{"compound": "La2YMg6", "space_group": "P6/mmm", "system": "(10-10) surface, ending in LaMg2 over YMg2", "method": "r2SCAN", "surface energy [J/m²]": 0.84}
{"compound": "Cu2Al2Te3S", "space_group": "C2, monoclinic", "system": "N-for-S substitution (NS), in the growth that favours it most", "method": "r2SCAN+rVV10 with HSE06 band edges", "formation energy with Fermi level at valence band top (charge 0) [eV]": 2.71, "formation energy with Fermi level at valence band top (charge -1) [eV]": 2.76}
{"compound": "zinc-blende ZnTe", "system": "interstitial Al (Al_i) diffusion, 1+ charge state", "method": "HSE06", "remark": "this method missed its lab check", "migration barrier (in all three dimensions) [eV]": 1.02}
{"compound": "M-type yttrium tantalate", "system": "N-for-O substitution (NO), site 8f at 0.24 0.47 0.21", "method": "r2SCAN with HSE06 band edges", "transition level above valence band (+3/+2) [eV]": 0.97, "transition level below conduction band (+3/+2) [eV]": 4.75, "transition level above valence band (0/-1) [eV]": 1.90, "transition level below conduction band (0/-1) [eV]": 3.82}
{"compound": "alpha-germanium", "system": "B–vacancy pair (BGe–VGe)", "method": "HSE06", "binding energy (positive if they attract) (Fermi level at the valence band's top) [eV]": 0.12, "binding energy (positive if they attract) (Fermi level at mid-gap) [eV]": -0.29, "binding energy (positive if they attract) (Fermi level at the conduction band's bottom) [eV]": -0.77, "binding energy (positive if they attract) (between neutral defects) [eV]": 0.12}
{"compound": "Ba2CuGa3Al4", "space_group": "P-4m2, tetragonal", "system": "Cu_Ga + Ga_Cu antisite pair, charge: 0", "method": "r2SCAN", "energy to exchange two nearby atoms [eV]": -0.19}
{"compound": "polydymite (trinickel tetrasulfide)", "system": "(111) slab, top layer Ni, then Ni and 3 S and, on the other side, top layer Ni, then 3 S", "method": "r2SCAN", "mean surface energy [J/m²]": 0.89, "mean tensile surface stress averaged over directions [N/m]": -0.4}
{"compound": "Ag2GaAlS4", "space_group": "I-4, tetragonal", "system": "Cr-for-Ga substitution (CrGa)", "method": "r2SCAN with HSE06 band edges", "zero phonon line (electron capture at charge +1) [eV]": 1.81, "relaxation energy (electron capture at charge +1) [eV]": 0.35, "mean phonon energy (electron capture at charge +1) [meV]": 38, "lower bound on the Huang Rhys factor (electron capture at charge +1)": 9.2, "classical barrier to nonradiative capture (electron capture at charge +1) [eV]": 1.53, "emission peak if radiative (electron capture at charge +1) [eV]": 1.46}
{"compound": "RuAsP", "space_group": "Pmn21", "system": "Se on P's site, in the growth that favours it most", "method": "r2SCAN with HSE06 band edges", "remark": "further charges may be stable", "formation energy with Fermi level in mid gap [eV]": 0.24}
{"compound": "(110)-oriented GaAl3Sb4 surface", "space_group": "P-43m, cubic", "system": "top layer Al2Sb2, then GaAlSb2, from the bulk band edges", "method": "HSE06", "ionization potential [eV]": 5.12}
{"compound": "monoclinic ZrO2", "space_group": "P21/c", "system": "Y on Zr's site", "method": "HSE06", "remark": "the host may rearrange around Y_Zr(+1)", "transition level above valence band (+1/0) [eV]": 0.31, "transition level below conduction band (+1/0) [eV]": 4.90}
{"compound": "MgZnO2", "space_group": "R-3m", "system": "neutral Mg vacancy, Mg-rich", "method": "r2SCAN", "unrelaxed formation energy [eV]": 9.14, "change of net moment [μB]": 2}
{"compound": "Ca3Ge0.905Sn0.095O", "space_group": "Pm-3m", "system": "random alloy", "method": "r2SCAN", "mean nearest neighbour distances (Ca–Ge) [Å]": 3.33, "mean nearest neighbour distances (Ca–Sn) [Å]": 3.37}
{"compound": "(311)-oriented double perovskite strontium aluminum tantalate surface", "space_group": "Fm-3m, cubic", "system": "top layer a half-occupied layer of Ta, then SrO3, from the bulk band edges", "method": "r2SCAN", "electron affinity [eV]": 1.68}
{"compound": "(001)-oriented (H3O)CdCl3 surface", "space_group": "Pnma, orthorhombic", "system": "top layer Cl, then Cl and Cd, from the bulk band edges", "method": "r2SCAN+rVV10", "electron affinity [eV]": 3.75}
{"compound": "(012)-oriented Sb2F13 surface", "space_group": "P-1, triclinic", "system": "top layer Sb, then F", "method": "r2SCAN+rVV10", "remark": "The work function lies outside the usual range, so it may be wrong", "tensile surface stress averaged over directions [N/m]": 0.1}